BrH2Sc (P-6m2), (0001) face by DFT-r2SCAN => surface energy 0.03 J/m²
K2PdS (P3121) by DFT-HSE06 => volume 27.1 Å³ per atom